Simulation summary

monoclinic hafnium(IV) oxide, Pd_Hf, charge +2, spin 1, about C1 symmetry, nucleus: Hf with 7 O at 2.02 to 2.29 Å, 2.29 Å from the atom with the most spin | PBEsol on HSE06 geometries (remark: hardly checked against measurements for such a metal; the isotropic part lacks core polarization) | A_iso(¹⁷⁷Hf): -11.1 MHz | axial part (A∥ − A_iso)/2 of the ¹⁷⁷Hf hyperfine tensor: -0.30 MHz
amorphous In-Ga-Zn oxide (In:Ga:Zn = 2:1:3), O atom (bonded to 3 In at 2.05 to 2.10 Å), defect-free, quenched sample 7 | r2SCAN with semicore states (remark: such values missed their lab check; a learned potential made the glass) | ¹⁷O quadrupolar coupling constant C_Q: 5.52 MHz
β-phase Ga2O3(010) surface after hydroxylation, with areal densities of 5.8 nm⁻² for terminal OH and 5.8 nm⁻² for bridging OH, reaction O-H* + Ga(NEt2)3 → O-Ga(NEt2)2* + HNEt2 (first ligand exchange), cell cross-section 1.37 nm² parallel to the surface | r2SCAN+rVV10 | transition-state interatomic distance of the H–N bond made in the reaction: 1.27 Å | transition-state interatomic distance of the Ga–O bond made in the reaction: 1.96 Å | R(O-H) in the transition-state geometry, bond broken: 1.24 Å | R(Ga-N) in the transition-state geometry, bond broken: 1.97 Å | lower bound on ν‡ (imaginary mode, absolute value): 571 cm⁻¹
Al(CH3CH(CH2)CH3)2(Cp)* → Al(CH3CH(CH2)CH3)(Cp)* + CH3CH(CH2)CH3* on the Al/Ru-terminated RuAl(110) surface | harmonic transition-state theory on optB88-vdW//rev-vdW-DF2 (remark: the same calculation in rev-vdW-DF2 missed its lab check on barriers; an adsorbate's ring lies on the surface, and has nearly left its metal; the barrier may be too low, as DFT didn't follow the whole path) | log10 k_fwd (s⁻¹) at 200 °C: 6.5 | log10 k_fwd (s⁻¹) at 300 °C: 7.7 | log10 k_fwd (s⁻¹) at 400 °C: 8.5 | base-10 logarithm of the per-site reverse rate constant in s⁻¹ at 300 °C and unit coverages: 6.6
F-terminated Ge(110) (one F per surface Ge atom), etch step (*Ge)(*GeF)GeF2 + HF(g) → (*Ge)GeF3 + *GeHF (HF breaking the Ge-Ge chain bond; once the site has reacted with 1 F2), computational cell spanning 1.36 nm² in the surface plane | transition-state theory on RPBE//r2SCAN+rVV10 (remark: r2SCAN+rVV10 missed its lab check on barriers) | log₁₀ of the barrier-crossing rate (s⁻¹ per free site) from the gas phase at 25 °C and 1 Torr: -19.8 | log₁₀ of the barrier-crossing rate (s⁻¹ per free site) from the gas phase at 250 °C and 1 Torr: -9.9 | log₁₀ of the barrier-crossing rate (s⁻¹ per free site) from the gas phase at 600 °C and 1 Torr: -4.5
β-Si3N4(0001) terminated with 6.0 NH2 and 6.0 NH groups per nm², reaction N-H* + B2H6 → N-B2H5* + H2 (first ligand exchange), cell cross-section 1.50 nm² parallel to the surface | r2SCAN+rVV10 (remark: this method missed its lab check on barriers; a higher saddle may lie on the way; other bonds change too; the saddle covers only a later part of the step; the saddle covers only part of the step) | energy barrier of the reverse surface reaction, from adsorbed products: 1.62 eV
pre-reactive complex in the gas-phase reaction of HfF4 with (CH3)2NNH2 forming Hf(CH3N(CH3)NH)F3 and HF, total electron spin 0 | ωB97X-D3(BJ) | ΔS(298 K, 1 bar) relative to separated reactants: -168.3 J/(mol K) | sum of Hirshfeld atomic charges Σq over the fragment from reactant 1: -0.42 e
a single W adatom on Mo(110) with Zn in a quarter of its top layer | RPBE (remark: the same calculation in r2SCAN+rVV10 missed its lab check on metal adatoms; the added element's arrangement is assumed) | energy of adsorption from the free atom (negative for stable adsorption): -5.989 eV
bond-breaking step CH3CH(CH3)OH* → CH3CH(CH2)OH* + H* on chlorine-precovered rhodium (111), 6.0 Cl nm⁻², 1.01 nm² of surface per periodic cell | harmonic transition-state theory on rev-vdW-DF2 (remark: this method missed its lab check on clean surfaces' barriers; any barrier to entering the layer is left out; may be too fast, as any rise to the separated fragments isn't counted) | log10 γ (reaction probability per gas-phase collision with the surface, no blocking by the layer, 300 °C): -4.2
GaN(10-10), with one OH on each top Ga and one H on each top N, Si atom (in C3H9Si; bonded to 3 C, and to O of the surface) of reacted SiMe3Cl (split into C3H10OSi (with OH from the slab, with no bond to the surface) and Cl (on Ga)), coverage 1.01 per nm² | PBEsol ΔSCF on r2SCAN+rVV10 geometries (remark: its lab check passed, but had no case like this; other products may be lower) | EB(Si 2p3/2) (adsorbate-free surface E_vac = 0, calibrated to one experimental line): 105.24 eV
Nb-doped InGaZnO4 (R3m, 4% of Ga sites, 4.9×10²⁰ cm⁻³), Ga and Zn on separate crystal planes, periodically arranged neutral dopants, cell fixed to the undoped r2SCAN one, site point group m, spin-orbit interaction omitted | r2SCAN (remark: the same calculation in HSE06 missed its lab check) | rigid-band optical mass m*_opt along c of the undoped crystal at matched electron density: 0.424 m₀ | optical effective mass for E ⊥ c (pure host, rigid bands, equal electron count): 0.411 m₀
free-standing (010) slab of polar orthorhombic (Pca21) ZrO2 with 6 cation layers, polar c axis, coverage of 4 H2O per 27 Å² on each face | r2SCAN+rVV10 (remark: not checked against measurements; some molecules are loosely bound and turn easily; sensitive to the arrangement of H; the k-mesh can miss a band edge) | mean electron affinity χ of the two faces, referenced to the bulk conduction band minimum: 3.45 eV
InGaZnO4 (amorphous, surface OH: 6.9 nm⁻²), loss peak (mostly the O-H stretch of hydrogen-bonded OH bonded to Ga and In) in the infrared difference spectrum (after less before, reacting groups only, field normal to the surface, 20 cm-1 line width) of the step O-ZrCl3* + H2O → O-ZrCl2(OH)* + HCl (earlier: ZrCl4 binds at O-H and loses Cl as HCl), cell covering 1.2 square nanometres | r2SCAN+rVV10 (remark: such values missed their lab check in r2SCAN+rVV10; one small patch, and a learned potential made the glass; other bonds also changed, which the equation doesn't show; the product may have lower forms) | wave number (harmonic): 3370 cm⁻¹
α-cristobalite SiO2(101) surface with 4.9 single silanol groups per nm², band of the bend of OH bonded to Si (mixed with the Si-O stretch of OH bonded to Si; 2 modes per cell) at the reacting site before the step O-SiMe3* + InMe3 → O-InMe2* + SiMe4 (earlier: SiMe3(NMe2) binds at O-H and loses NMe2 as HNMe2), cell covering 1.6 square nanometres | PBEsol (remark: not checked against measurements) | IR intensity per cell with the field normal to the surface: 200 km/mol
HCOOH* dissociation to CHOH* + O* on C2H5/Ru(10-15) with 5.9 C2H5 species/nm², 1.35 nm² of surface per periodic cell | optB88-vdW//rev-vdW-DF2 (remark: the same calculation in rev-vdW-DF2 missed its lab check on clean surfaces' barriers; the layer has a lower arrangement that the search missed; the layer rearranges into a higher form than its reference, and a lower one may exist; the search may have missed a lower arrangement of the layer) | apparent activation barrier, referenced to the gas-phase reactant: 0.57 eV | ΔΔE_TS (covered − clean, each vs. gas phase): 1.11 eV
transition state for the gas-phase ligand-exchange reaction BH(CH3)2 + SiH4 → BH2CH3 + SiH3CH3, on the singlet surface | ωB97X-D3(BJ) | d(Si–C) of the forming bond: 2.06 Å | Mayer's bond order for the nascent silicon-carbon bond: 0.61
unmodified AlN (10-10) surface, ordered monolayer of the carboxylic acid C13H26O2 (R-COOH → RCOO* + H*, R = dodecyl, H* on a surface anion), areal density 2.59 nm⁻², 2-molecule supercell | rev-vdW-DF2 (remark: this kind of calculation missed its lab check; such changes were mostly too negative) | surface-dipole contribution to the work function change on coating (vacuum-level step, no band bending): -1.48 eV
the aqueous equilibrium [Y(C3H2O4)(H2O)5]⁺ + C3H2O4²⁻ ⇌ [Y(C3H2O4)2(H2O)5]⁻, ligand, in any protonation state: malonate | ωB97M-V/SMD//B3LYP-D4 with 12 explicit outer waters (remark: this method missed its lab check; the method's mean absolute error on like measurements is 2.5 log units) | log10 of the stability constant at 25 °C: 3.4 | standard Gibbs energy of reaction (ΔrG°) at 25 °C: -19.2 kJ/mol
hydroxylated bixbyite In2O3(111), with 3.4 bridging OH per nm², reaction O-InCl2* + H2O → O-InCl(OH)* + HCl (co-reactant's ligand exchange; following O-H* + InCl3 → O-InCl2* + HCl; the grafted In is bonded to one O and one OH of the surface), 1.78 nm² cell | r2SCAN+rVV10 (remark: the saddle may be that of another motion) | QTAIM (Bader) charge of the reacting In atom at the transition state: 1.83 e | QTAIM (Bader) charge of the reacting Cl atom at the transition state: -0.33 e | QTAIM (Bader) charge of the reacting O atom at the transition state: -1.23 e | QTAIM (Bader) charge of the reacting H atom at the transition state: 0.33 e
reaction ScCp2* → Sc(Cp)* + (Cp)* on Sc/Si-terminated ScSi(010) (axes c < a < b) | rev-vdW-DF2 (remark: DFT didn't follow the whole path) | Sc–C distance in the transition state, breaking bond: 3.26 Å | magnitude of the imaginary frequency at the transition state in the rigid-slab approximation: 71 cm⁻¹ | net Bader charge on the adsorbate in the activated complex: -0.65 e | ZPE difference between transition state and initial state: -0.05 eV
elementary step cyclo[C(CH3)(SiI)CHCHCHCH]* → cyclo[C(CH3)(Si)CHCHCHCH]* + I* on ZrSi2(021) with Si termination (lattice setting c < a < b) | rev-vdW-DF2 | Si–I distance in the transition state, breaking bond: 2.93 Å | magnitude of the imaginary frequency at the transition state in the rigid-slab approximation: 27 cm⁻¹ | net Bader charge on the adsorbate in the activated complex: -0.40 e | ZPE difference between transition state and initial state: 0.00 eV
transition state of the gas-phase reaction HfCpCl3 + cyclo[OSiH2OSiH2OSiH2OSiH2] → Hf(OSiH2OSiH2OSiH2OSiH2(cyclo[CHCHCHCHCH]))Cl3, singlet path; second reactant: a molecular model of a siloxane ring of four Si; surface modeled: silica | ωB97X-D3(BJ) (remark: another of the model's groups binds in the highest saddle, which may lie too low) | d(Si–C) of the forming bond: 2.75 Å | Mayer's bond order for the nascent silicon-carbon bond: 0.17
fluorinated monoclinic ZrO2(-111), with 18.0 F per nm², top Zr atom (originally bonded to 6 F; already out on the surface, 6.4 Å from its lattice site) carrying 3 CH3COO (the surface has 3 F fewer), in a rebuilt form of the surface, 1.33 nm² cell | r2SCAN+rVV10 (remark: includes a rearrangement of the surface; the surface has many rebuilt forms, and lower ones may exist; the surface is metastable, as it has a lower form) | q_Bader(Zr): 2.83 e | Q_Bader(ligands, total): -1.93 e | outward displacement of the Zr atom: -0.38 Å | bond length from the Zr atom to its nearest bonded surface atom: 2.09 Å | number of surface bonds retained by the Zr atom: 2
O/NiSi(010) (single adatom, clean surface, Pnma setting with b shortest) | transition-state theory on r2SCAN+rVV10 (remark: this method missed its lab check on barriers; probably depends on the cell's size; the thin slab distorts; the surface is metastable, as it has a lower form) | Γ_hop per path in the second easiest direction at 25 °C: 3.5e-37 s⁻¹ | Γ_hop per path in the second easiest direction at 100 °C: 2.9e-27 s⁻¹ | Γ_hop per path in the second easiest direction at 250 °C: 5.8e-16 s⁻¹ | Γ_hop per path in the second easiest direction at 400 °C: 1.1e-09 s⁻¹